YSc$_2$Mg$_6$ [P6/mmm] by r2SCAN => partial DOS of Y 4d states at E$_F$ per eV and Y atom 1.20, partial DOS of Sc 3d states at E$_F$ per eV and Sc atom 1.57
Fe$_2$RhSi [P4mm] by r2SCAN => partial DOS of Fe 3d states at E$_F$ per eV and Fe atom 0.27, partial DOS of Rh 4d states at E$_F$ per eV and Rh atom 0.33, partial DOS of Si 3p states at E$_F$ per eV and Si atom 0.17